Calculated properties

tetragonal HfTi2Bi in P4/mmm, #123 by r²SCAN -> magnetic moment per atom 0.00 Bohr magnetons per atom
monoclinic Li5OsO5 in C2/m, #12 by r²SCAN -> average Bader charge of Li 0.89 e, average Bader charge of Os 2.33 e, average Bader charge of O -1.36 e
AsPS4 in P-1 by r2SCAN+rVV10 -> average atomic basin volume of arsenic from Bader analysis 18.3 Å3, average atomic basin volume of phosphorus from Bader analysis 9.8 Å3, average atomic basin volume of sulfur from Bader analysis 29.3 Å3
rhombohedral Cs3Tl3CdBr8 in R-3m, #166 by r2SCAN+rVV10 -> Cd 4d-band center vs. VBM (occupied states) -7.26 eV, number of electrons in occupied 4p states per Br atom 5.6, Br 4p-band center vs. VBM (occupied states) -1.36 eV
C24H16Cl4Cu2FeN8 in P-1 by r2SCAN+rVV10 -> pressure derivative of the band gap -11.0 meV/GPa, calculated bandgap volume deformation potential αV 0.19 eV, calculated logarithmic volume derivative of the minimum direct bandgap -0.11 eV, inverse volume compressibility 17.0 GPa
trigonal Tl2SnAs2O6 in P-3m1, #164 by r2SCAN+rVV10 -> energy above the hull (EAH) 17 meV/atom, cohesive energy 4.22 eV/atom, mass density 7.04 g cm⁻³, formation enthalpy with spin-orbit coupling -1.335 eV/atom
NbNiRh in Amm2 by r²SCAN -> average Bader charge of Nb 1.27 e, average Bader charge of Ni -0.40 e, average Bader charge of Rh -0.86 e
monoclinic Ba2HfTe4 in P21/m, #11 by r2SCAN+rVV10 -> mean atomic volume 39.6 Å^3/atom
trigonal TlAcI in P-3m1, #164 by r2SCAN+rVV10 shifted to the HSE06 gap -> refractive index at 589 nm (E ⊥ c) 3.18, RI at 589 nm (along c) 3.79
triclinic C30H24CoN4O8 in P-1, #2 by r2SCAN+rVV10 -> B/G ratio 2.26, compressional wave velocity 4.37 km/s, transverse acoustic velocity 2.30 km/s, average speed of sound 2.57 km/s, T_Debye 363 K, minimum phonon thermal conductivity 1.1 W/(m K)
CsSrAs in Pnma by r2SCAN+rVV10 shifted to the HSE06 gap -> n∞ 2.49, optical dielectric constant 6.18, n(589 nm) 2.84, birefringence Δn at long wavelengths 0.034, Δn(589 nm) 0.041, threshold energy for direct absorption of 1 per micrometer 2.39 eV
rhombohedral LaPd2Ga in R-3m, #166 by r²SCAN -> elastic shear modulus 29.3 GPa, Young modulus 79.3 GPa, Poisson ratio 0.36, mass density 8.44 g cm⁻³, inverse volume compressibility 89.8 GPa, universal anisotropy factor AU 0.43